2H-MoS2 in P63/mmc, Cl on S's site next to Nb on Mo's site, 2H polytype, at the measured lattice, charge 0, atom: Cl with 2 Mo at 2.47 Å, 1 Nb at 2.50 Å and 5 S at 3.17 to 3.19 Å, part of the defect by r2SCAN ΔSCF (remark: such values missed their lab check, which had only other elements) -> core-level Cl 2p binding-energy shift (relative to Cl on S's site at charge +1) -0.50 eV, initial-state part of the Cl 2p shift (relative to Cl on S's site at charge +1) -0.58 eV, final-state (screening) part of the Cl 2p shift (relative to Cl on S's site at charge +1) 0.08 eV